Relaxed structures from a DFT study of CH3CHCHC(CH3)O adsorbed on Al-terminated NiAl(100)

They can include metastable forms and reference structures, such as a clean host or a free molecule. Learned potentials proposed many of the starting structures, and made any amorphous part.

A slab (Al48C5H8Ni36O), relaxed in rev-vdW-DF2 with the first 48 atoms held:
98
Lattice="10.3862 0 0 -3.9947 9.5872 0 0 0 25" pbc="T T F"
Al 1.997 0.4 6
Al 5.992 1.198 6
Al -0.399 1.997 6
Al 3.595 2.796 6
Al 7.59 3.595 6
Al 1.198 4.394 6
Al 5.193 5.193 6
Al -1.198 5.992 6
Al 2.796 6.791 6
Al 6.791 7.59 6
Al 0.399 8.389 6
Al 4.394 9.188 6
Ni 0 0 7.44
Ni 3.995 0.799 7.44
Ni 7.989 1.598 7.44
Ni 1.598 2.397 7.44
Ni 5.593 3.196 7.44
Ni -0.799 3.995 7.44
Ni 3.196 4.794 7.44
Ni 7.19 5.593 7.44
Ni 0.799 6.392 7.44
Ni 4.794 7.19 7.44
Ni -1.598 7.989 7.44
Ni 2.397 8.788 7.44
Al 1.997 0.4 8.881
Al 5.992 1.198 8.881
Al -0.399 1.997 8.881
Al 3.595 2.796 8.881
Al 7.59 3.595 8.881
Al 1.198 4.394 8.881
Al 5.193 5.193 8.881
Al -1.198 5.992 8.881
Al 2.796 6.791 8.881
Al 6.791 7.59 8.881
Al 0.399 8.389 8.881
Al 4.394 9.188 8.881
Ni 0 0 10.321
Ni 3.995 0.799 10.321
Ni 7.989 1.598 10.321
Ni 1.598 2.397 10.321
Ni 5.593 3.196 10.321
Ni -0.799 3.995 10.321
Ni 3.196 4.794 10.321
Ni 7.19 5.593 10.321
Ni 0.799 6.392 10.321
Ni 4.794 7.19 10.321
Ni -1.598 7.989 10.321
Ni 2.397 8.788 10.321
Al 6.794 7.569 11.747
Al 2.011 0.413 11.76
Al 6.003 1.197 11.775
Al -0.395 2.009 11.791
Al 3.596 2.801 11.783
Al 7.591 3.594 11.776
Al 1.179 4.378 11.787
Al 5.19 5.191 11.753
Al -1.201 5.969 11.761
Al 2.793 6.786 11.771
Al 0.404 8.402 11.761
Al 4.384 9.219 11.764
Ni 5.603 3.19 13.245
Ni 0.789 6.411 13.19
Ni 4.795 7.232 13.16
Ni -1.607 7.966 13.158
Ni -3.958 9.55 13.182
Ni 4.016 0.825 13.27
Ni 1.666 2.389 13.319
Ni -0.879 3.991 13.331
Ni 3.157 4.765 13.296
Ni 7.21 5.574 13.304
Ni 2.388 8.786 13.283
Ni 7.965 1.648 13.351
Al 5.163 5.265 14.506
Al 2.01 0.336 14.586
Al -0.347 1.956 14.58
Al 1.14 4.416 14.611
Al -1.172 6.044 14.615
Al 2.794 6.793 14.618
Al 6.791 7.588 14.611
Al 0.362 8.378 14.602
Al 4.43 9.18 14.573
Al 5.974 1.164 14.661
Al 3.637 2.808 14.733
Al 7.532 3.631 14.733
O 7.215 3.388 16.509
C 4.25 2.724 16.677
C 5.441 1.814 16.844
H 4.59 3.759 16.885
C 6.774 2.216 16.952
H 8.748 1.363 17.155
H 5.228 0.843 17.309
H 2.759 1.331 17.47
H 2.29 3.037 17.592
C 7.781 1.381 17.685
C 3.145 2.347 17.672
H 7.433 0.352 17.854
H 7.959 1.858 18.664
H 3.502 2.364 18.718

A slab (Al48C5H8Ni36O), relaxed in rev-vdW-DF2 with the first 48 atoms held:
98
Lattice="10.3862 0 0 -3.9947 9.5872 0 0 0 25" pbc="T T F"
Al 1.997 0.4 6
Al 5.992 1.198 6
Al -0.399 1.997 6
Al 3.595 2.796 6
Al 7.59 3.595 6
Al 1.198 4.394 6
Al 5.193 5.193 6
Al -1.198 5.992 6
Al 2.796 6.791 6
Al 6.791 7.59 6
Al 0.399 8.389 6
Al 4.394 9.188 6
Ni 0 0 7.44
Ni 3.995 0.799 7.44
Ni 7.989 1.598 7.44
Ni 1.598 2.397 7.44
Ni 5.593 3.196 7.44
Ni -0.799 3.995 7.44
Ni 3.196 4.794 7.44
Ni 7.19 5.593 7.44
Ni 0.799 6.392 7.44
Ni 4.794 7.19 7.44
Ni -1.598 7.989 7.44
Ni 2.397 8.788 7.44
Al 1.997 0.4 8.881
Al 5.992 1.198 8.881
Al -0.399 1.997 8.881
Al 3.595 2.796 8.881
Al 7.59 3.595 8.881
Al 1.198 4.394 8.881
Al 5.193 5.193 8.881
Al -1.198 5.992 8.881
Al 2.796 6.791 8.881
Al 6.791 7.59 8.881
Al 0.399 8.389 8.881
Al 4.394 9.188 8.881
Ni 0 0 10.321
Ni 3.995 0.799 10.321
Ni 7.989 1.598 10.321
Ni 1.598 2.397 10.321
Ni 5.593 3.196 10.321
Ni -0.799 3.995 10.321
Ni 3.196 4.794 10.321
Ni 7.19 5.593 10.321
Ni 0.799 6.392 10.321
Ni 4.794 7.19 10.321
Ni -1.598 7.989 10.321
Ni 2.397 8.788 10.321
Al 1.987 0.408 11.773
Al 6.002 1.199 11.764
Al -0.414 1.992 11.782
Al 3.584 2.81 11.777
Al 7.568 3.57 11.768
Al 1.192 4.401 11.771
Al 5.186 5.164 11.759
Al -1.189 6.01 11.761
Al 2.804 6.781 11.774
Al 6.814 7.606 11.756
Al 0.406 8.392 11.768
Al 4.408 9.193 11.778
Ni 3.994 0.818 13.141
Ni -0.865 4.018 13.207
Ni 7.191 5.585 13.156
Ni 4.861 7.153 13.164
Ni 2.387 8.795 13.236
Ni 7.945 1.567 13.335
Ni 1.607 2.384 13.263
Ni 5.535 3.139 13.311
Ni 3.197 4.774 13.293
Ni 0.806 6.441 13.268
Ni -1.561 8.048 13.254
Ni -3.947 9.584 13.303
Al 1.142 4.419 14.544
Al -0.413 2.022 14.582
Al 7.56 3.624 14.601
Al 5.226 5.2 14.595
Al -1.229 6.011 14.589
Al 2.853 6.798 14.596
Al 6.828 7.555 14.594
Al 4.423 9.113 14.59
Al 5.971 1.173 14.684
Al 0.401 8.382 14.719
Al 2.035 0.403 14.755
Al 3.553 2.82 14.768
O 5.519 0.749 16.323
C 3.047 0.676 16.546
C 0.391 9.458 16.492
C 3.239 2.197 16.684
H 1.106 2.635 16.953
H 4.181 2.408 17.221
H 2.433 0.28 17.378
C 2.082 2.847 17.432
H 2.187 3.944 17.497
H 1.555 8.083 17.71
C 0.608 8.645 17.76
H -0.214 7.93 17.916
H 2.006 2.457 18.464
H 0.657 9.318 18.637

A slab (Al48C5H8Ni36O), relaxed in rev-vdW-DF2 with the first 48 atoms held:
98
Lattice="10.3862 0 0 -3.9947 9.5872 0 0 0 25" pbc="T T F"
Al 1.997 0.4 6
Al 5.992 1.198 6
Al -0.399 1.997 6
Al 3.595 2.796 6
Al 7.59 3.595 6
Al 1.198 4.394 6
Al 5.193 5.193 6
Al -1.198 5.992 6
Al 2.796 6.791 6
Al 6.791 7.59 6
Al 0.399 8.389 6
Al 4.394 9.188 6
Ni 0 0 7.44
Ni 3.995 0.799 7.44
Ni 7.989 1.598 7.44
Ni 1.598 2.397 7.44
Ni 5.593 3.196 7.44
Ni -0.799 3.995 7.44
Ni 3.196 4.794 7.44
Ni 7.19 5.593 7.44
Ni 0.799 6.392 7.44
Ni 4.794 7.19 7.44
Ni -1.598 7.989 7.44
Ni 2.397 8.788 7.44
Al 1.997 0.4 8.881
Al 5.992 1.198 8.881
Al -0.399 1.997 8.881
Al 3.595 2.796 8.881
Al 7.59 3.595 8.881
Al 1.198 4.394 8.881
Al 5.193 5.193 8.881
Al -1.198 5.992 8.881
Al 2.796 6.791 8.881
Al 6.791 7.59 8.881
Al 0.399 8.389 8.881
Al 4.394 9.188 8.881
Ni 0 0 10.321
Ni 3.995 0.799 10.321
Ni 7.989 1.598 10.321
Ni 1.598 2.397 10.321
Ni 5.593 3.196 10.321
Ni -0.799 3.995 10.321
Ni 3.196 4.794 10.321
Ni 7.19 5.593 10.321
Ni 0.799 6.392 10.321
Ni 4.794 7.19 10.321
Ni -1.598 7.989 10.321
Ni 2.397 8.788 10.321
Al 2.773 6.786 11.745
Al 1.989 0.377 11.791
Al 6.006 1.218 11.759
Al -0.388 1.991 11.784
Al 3.59 2.795 11.778
Al 7.589 3.594 11.771
Al 1.205 4.378 11.753
Al 5.212 5.195 11.761
Al -1.198 5.983 11.774
Al 6.795 7.608 11.783
Al 0.377 8.378 11.759
Al 4.402 9.219 11.761
Ni 4.752 7.211 13.147
Ni 4.011 0.794 13.191
Ni -0.807 3.98 13.244
Ni 3.237 4.821 13.2
Ni 2.371 8.788 13.15
Ni -0.02 0.048 13.345
Ni 8.028 1.645 13.329
Ni 1.61 2.321 13.347
Ni 5.596 3.225 13.271
Ni 7.218 5.601 13.282
Ni 0.773 6.382 13.273
Ni -1.591 7.903 13.302
Al 1.264 4.39 14.493
Al 2.058 0.316 14.634
Al 5.986 1.18 14.564
Al 3.624 2.801 14.623
Al 5.176 5.258 14.615
Al 2.787 6.816 14.597
Al 6.725 7.595 14.605
Al 0.429 8.405 14.607
Al 4.333 9.156 14.569
Al -0.372 2.039 14.724
Al 7.552 3.625 14.655
Al -1.173 5.941 14.732
O -0.634 2.351 16.497
C -1.325 5.362 16.688
C 8.177 4.14 16.834
C 8.59 2.808 16.947
H 0.696 4.491 16.905
H 7.738 0.837 17.168
H -1.884 6.192 17.157
H 7.199 4.323 17.294
C 0.022 5.223 17.401
H 0.555 6.186 17.423
C 7.757 1.807 17.692
H 6.73 2.155 17.867
H -0.089 4.858 18.438
H 8.24 1.636 18.67

A slab (Al48C5H8Ni36O), relaxed in rev-vdW-DF2 with the first 48 atoms held:
98
Lattice="10.3862 0 0 -3.9947 9.5872 0 0 0 25" pbc="T T F"
Al 1.997 0.4 6
Al 5.992 1.198 6
Al -0.399 1.997 6
Al 3.595 2.796 6
Al 7.59 3.595 6
Al 1.198 4.394 6
Al 5.193 5.193 6
Al -1.198 5.992 6
Al 2.796 6.791 6
Al 6.791 7.59 6
Al 0.399 8.389 6
Al 4.394 9.188 6
Ni 0 0 7.44
Ni 3.995 0.799 7.44
Ni 7.989 1.598 7.44
Ni 1.598 2.397 7.44
Ni 5.593 3.196 7.44
Ni -0.799 3.995 7.44
Ni 3.196 4.794 7.44
Ni 7.19 5.593 7.44
Ni 0.799 6.392 7.44
Ni 4.794 7.19 7.44
Ni -1.598 7.989 7.44
Ni 2.397 8.788 7.44
Al 1.997 0.4 8.881
Al 5.992 1.198 8.881
Al -0.399 1.997 8.881
Al 3.595 2.796 8.881
Al 7.59 3.595 8.881
Al 1.198 4.394 8.881
Al 5.193 5.193 8.881
Al -1.198 5.992 8.881
Al 2.796 6.791 8.881
Al 6.791 7.59 8.881
Al 0.399 8.389 8.881
Al 4.394 9.188 8.881
Ni 0 0 10.321
Ni 3.995 0.799 10.321
Ni 7.989 1.598 10.321
Ni 1.598 2.397 10.321
Ni 5.593 3.196 10.321
Ni -0.799 3.995 10.321
Ni 3.196 4.794 10.321
Ni 7.19 5.593 10.321
Ni 0.799 6.392 10.321
Ni 4.794 7.19 10.321
Ni -1.598 7.989 10.321
Ni 2.397 8.788 10.321
Al 1.989 0.413 11.774
Al 5.968 1.175 11.764
Al -0.404 2.002 11.775
Al 3.584 2.77 11.76
Al 7.598 3.617 11.758
Al 1.205 4.38 11.777
Al 5.212 5.213 11.758
Al -1.189 5.99 11.77
Al 2.811 6.798 11.78
Al 6.78 7.598 11.771
Al 0.414 8.387 11.765
Al 4.384 9.184 11.785
Ni -1.598 8.005 13.135
Ni 7.921 1.633 13.182
Ni 5.589 3.193 13.162
Ni 3.257 4.758 13.171
Ni 7.226 5.651 13.249
Ni 0.791 6.39 13.24
Ni 3.945 0.746 13.3
Ni 1.587 2.359 13.304
Ni -0.795 4.031 13.273
Ni 4.839 7.207 13.313
Ni 2.37 8.764 13.336
Ni -3.969 9.572 13.254
Al 5.968 1.229 14.594
Al -0.468 2.006 14.571
Al 3.624 2.802 14.59
Al 7.559 3.616 14.587
Al 1.249 4.392 14.601
Al 5.228 5.166 14.591
Al 2.825 6.722 14.591
Al 4.391 9.238 14.602
Al -1.198 5.987 14.725
Al 0.385 8.363 14.668
Al 1.991 0.41 14.778
Al 6.828 7.584 14.75
O -0.116 7.985 16.301
C -1.232 7.095 16.493
C -2.589 7.873 16.544
H 0.482 0.199 16.735
C -2.471 9.407 16.662
H 7.198 7.459 17.378
H -0.038 5.733 17.696
H 3.364 0.114 17.811
C -0.989 6.286 17.759
C 2.297 0.364 17.865
H 2.199 1.462 17.928
H -1.802 5.563 17.925
H -0.937 6.957 18.636
H -2.093 9.532 18.808

A slab (Al48C5H8Ni36O), relaxed in rev-vdW-DF2 with the first 48 atoms held:
98
Lattice="10.3862 0 0 -3.9947 9.5872 0 0 0 25" pbc="T T F"
Al 1.997 0.4 6
Al 5.992 1.198 6
Al -0.399 1.997 6
Al 3.595 2.796 6
Al 7.59 3.595 6
Al 1.198 4.394 6
Al 5.193 5.193 6
Al -1.198 5.992 6
Al 2.796 6.791 6
Al 6.791 7.59 6
Al 0.399 8.389 6
Al 4.394 9.188 6
Ni 0 0 7.44
Ni 3.995 0.799 7.44
Ni 7.989 1.598 7.44
Ni 1.598 2.397 7.44
Ni 5.593 3.196 7.44
Ni -0.799 3.995 7.44
Ni 3.196 4.794 7.44
Ni 7.19 5.593 7.44
Ni 0.799 6.392 7.44
Ni 4.794 7.19 7.44
Ni -1.598 7.989 7.44
Ni 2.397 8.788 7.44
Al 1.997 0.4 8.881
Al 5.992 1.198 8.881
Al -0.399 1.997 8.881
Al 3.595 2.796 8.881
Al 7.59 3.595 8.881
Al 1.198 4.394 8.881
Al 5.193 5.193 8.881
Al -1.198 5.992 8.881
Al 2.796 6.791 8.881
Al 6.791 7.59 8.881
Al 0.399 8.389 8.881
Al 4.394 9.188 8.881
Ni 0 0 10.321
Ni 3.995 0.799 10.321
Ni 7.989 1.598 10.321
Ni 1.598 2.397 10.321
Ni 5.593 3.196 10.321
Ni -0.799 3.995 10.321
Ni 3.196 4.794 10.321
Ni 7.19 5.593 10.321
Ni 0.799 6.392 10.321
Ni 4.794 7.19 10.321
Ni -1.598 7.989 10.321
Ni 2.397 8.788 10.321
Al 1.984 0.417 11.747
Al 6.017 1.153 11.711
Al 7.617 3.606 11.75
Al -0.382 2.026 11.794
Al 3.532 2.813 11.752
Al 1.164 4.445 11.821
Al 5.184 5.198 11.752
Al -1.187 6.005 11.816
Al 2.792 6.764 11.806
Al 6.818 7.575 11.78
Al 0.405 8.379 11.767
Al 4.4 9.158 11.774
Ni 5.57 3.125 12.993
Ni 4.019 0.823 13.123
Ni 7.995 1.625 13.209
Ni 7.164 5.53 13.246
Ni 2.393 8.745 13.247
Ni 6.397 9.559 13.184
Ni 1.546 2.518 13.347
Ni 3.236 4.746 13.329
Ni 4.857 7.114 13.31
Ni -1.515 8.079 13.308
Ni -0.885 4.01 13.404
Ni 0.737 6.56 13.412
Al 1.965 0.481 14.516
Al 6.072 1.153 14.507
Al 1.166 4.508 14.639
Al 5.221 5.081 14.639
Al 2.83 6.79 14.636
Al 6.849 7.591 14.608
Al 4.426 9.157 14.586
Al -0.454 1.95 14.65
Al 3.633 2.732 14.652
Al 7.409 3.55 14.667
Al -1.277 6.044 14.66
Al 0.412 8.61 14.838
O 5.941 3.875 15.914
C 4.856 2.805 16.331
C 5.549 1.442 16.397
C 4.679 0.156 16.634
H 3.651 0.443 16.935
H 6.367 1.471 17.145
H 2.304 8.534 17.462
H 3.844 4.307 17.557
C 4.319 3.317 17.651
C 1.29 8.874 17.738
H 0.683 7.974 17.929
H 3.556 2.616 18.028
H 5.125 3.385 18.403
H 1.385 9.433 18.687
